{"compound": "Cs3RbAu2P2", "space_group": "Pm, monoclinic", "method": "r2SCAN+rVV10", "electron DOS effective mass [mₑ]": 0.39, "effective density of states in the conduction band at 300 K [per cm³]": 6.1e+18, "energy separation to the next conduction band [eV]": 0.73, "valence-band hole effective mass [mₑ]": 1.3, "m*_DOS,h [mₑ]": 1.3, "valence band effective density of states N_v at 300 K [per cm³]": 3.9e+19}
{"compound": "zinc orthoarsenate", "space_group": "C2/c, monoclinic", "method": "r²SCAN", "electron DOS effective mass [mₑ]": 0.36, "effective density of states in the conduction band at 300 K [per cm³]": 5.5e+18, "energy separation to the next conduction band [eV]": 0.93, "valence-band hole effective mass [mₑ]": 5.4, "m*_DOS,h [mₑ]": 5.6, "valence band effective density of states N_v at 300 K [per cm³]": 3.3e+20}
{"compound": "ordered Mg0.2Zn0.8S", "space_group": "P3m1, trigonal", "method": "r²SCAN", "electron DOS effective mass [mₑ]": 0.21, "effective density of states in the conduction band at 300 K [per cm³]": 2.5e+18, "energy separation to the next conduction band [eV]": 0.17, "valence-band hole effective mass [mₑ]": 1.4, "m*_DOS,h [mₑ]": 1.8, "valence band effective density of states N_v at 300 K [per cm³]": 6.2e+19}
{"compound": "LiTl(CO3)2", "space_group": "R-3, rhombohedral", "method": "r²SCAN", "electron DOS effective mass [mₑ]": 1.9, "effective density of states in the conduction band at 300 K [per cm³]": 6.4e+19, "energy separation to the next conduction band [eV]": 3.54, "valence-band hole effective mass [mₑ]": 3.5, "m*_DOS,h [mₑ]": 14, "valence band effective density of states N_v at 300 K [per cm³]": 1.4e+21}
{"compound": "Li5InCl8", "space_group": "F-43m, cubic", "method": "r²SCAN", "electron DOS effective mass [mₑ]": 0.45, "effective density of states in the conduction band at 300 K [per cm³]": 7.5e+18, "energy separation to the next conduction band [eV]": 3.37, "valence-band hole effective mass [mₑ]": 3.1, "m*_DOS,h [mₑ]": 8.9, "valence band effective density of states N_v at 300 K [per cm³]": 6.6e+20}
{"compound": "La3Mo4O16F", "space_group": "P-1, triclinic", "method": "r²SCAN", "electron DOS effective mass [mₑ]": 5.7, "effective density of states in the conduction band at 300 K [per cm³]": 3.4e+20, "energy separation to the next conduction band [eV]": 0.03, "valence-band hole effective mass [mₑ]": 12, "m*_DOS,h [mₑ]": 8.9, "valence band effective density of states N_v at 300 K [per cm³]": 6.6e+20}
{"compound": "Na3Ho2ScSe6", "space_group": "C2/m", "method": "r2SCAN+rVV10", "electron DOS effective mass [mₑ]": 1.4, "effective density of states in the conduction band at 300 K [per cm³]": 4e+19, "energy separation to the next conduction band [eV]": 0.30, "valence-band hole effective mass [mₑ]": 0.67, "m*_DOS,h [mₑ]": 1.4, "valence band effective density of states N_v at 300 K [per cm³]": 4e+19}
{"compound": "AgCdF4", "space_group": "I4/mcm, tetragonal", "method": "r²SCAN", "electron DOS effective mass [mₑ]": 28, "effective density of states in the conduction band at 300 K [per cm³]": 3.8e+21, "energy distance to the next-lowest conduction band with the same spin orientation [eV]": 0.00, "m*_DOS,h [mₑ]": 34, "valence band effective density of states N_v at 300 K [per cm³]": 4.9e+21, "splitting between the top valence band and the next same-spin band [eV]": 0.00}